DFT results

* O4RuV (Cmmm, No. 65), in the RuNbO4 lattice: AM05 DOS near EF (about ±0.2 eV) 0.903 states/eV per atom, spin polarisation of the electronic states near the Fermi level 35.14 %, max. atomic spin moment ms 0.631 Bohr magnetons